Crystal & Symmetry & Functional & Result \\
\hline
intermetallic Au$_{6}$Zn$_{2}$Al & C2/m & DFT (r2SCAN) & elastic tensor component C$_{44}$ 27.9 GPa; elastic tensor component C$_{55}$ 30.5 GPa; elastic tensor component C$_{66}$ 43.1 GPa; elastic tensor component C$_{15}$ -5.6 GPa; elastic tensor component C$_{25}$ -6.7 GPa; elastic tensor component C$_{35}$ 9.6 GPa \\
Ti$_{2}$Cu$_{2}$GeSiAs$_{2}$ & P$\bar{4}$m2 & DFT (r2SCAN) & elastic tensor component C$_{11}$ 245 GPa; elastic tensor component C$_{12}$ 87.3 GPa; elastic tensor component C$_{13}$ 81.8 GPa; elastic tensor component C$_{33}$ 172 GPa; elastic tensor component C$_{44}$ 71.2 GPa; elastic tensor component C$_{66}$ 98.8 GPa \\
C$_{44}$H$_{26}$ & P$\bar{1}$ & r2SCAN+rVV10 & elastic tensor component C$_{44}$ 10.4 GPa; elastic tensor component C$_{55}$ 5.2 GPa; elastic tensor component C$_{66}$ 3.5 GPa; elastic tensor component C$_{14}$ -1.5 GPa; elastic tensor component C$_{15}$ -0.5 GPa; elastic tensor component C$_{16}$ 0.9 GPa \\
intermetallic Ba$_{2}$Sr$_{3}$GaAl$_{5}$ & P$\bar{6}$m2 & DFT (r2SCAN) & elastic tensor component C$_{11}$ 60.4 GPa; elastic tensor component C$_{12}$ 22.2 GPa; elastic tensor component C$_{13}$ 19.1 GPa; elastic tensor component C$_{33}$ 57.6 GPa; elastic tensor component C$_{44}$ 14.6 GPa \\